We ran r²SCAN+rVV10 with HSE06 band edges on a film of rhombohedral ZnPtF6(01-12) on α-B6O(0001) and found that its VBO (film − the substrate) is -0.05 eV and its CBO (film − the substrate) is 1.42 eV.